At the PBEsol on HSE06 geometries level, the Cu–Zr complex (Cuᵢ–Zr_Hf) in monoclinic HfO₂ [P2₁/c] (charge +2, spin 1/2, about C1 symmetry, nucleus: O with 1 Cu at 1.90 Å and 3 Hf at 2.14 to 2.20 Å, 1.9 Å from the atom with the most spin, the higher in isotropic coupling's size of 2 such) shows an a_iso(¹⁷O) of -26.3 MHz, an anisotropic ¹⁷O hyperfine coupling constant b (A∥ = a + 2b) of -18.8 MHz, a ¹⁷O NQCC of -3.70 MHz and a spin density integrated over the atom's Voronoi cell of 0.112 electrons.
At the DD-PBE0 on HSE06 geometries level, the Ga–Cl complex (Ga_Al–Cl_O) in alpha-Al₂O₃ (charge 0, spin 1/2, about C1 symmetry, nucleus: O with 3 Al at 1.81 to 1.93 Å, 2.42 Å from the atom with the most spin) (remark: this charge is never the stable one) shows an a_iso(¹⁷O) of -34.2 MHz, an anisotropic ¹⁷O hyperfine coupling constant b (A∥ = a + 2b) of -4.84 MHz, a ¹⁷O NQCC of 2.34 MHz and a spin density integrated over the atom's Voronoi cell of 0.036 electrons.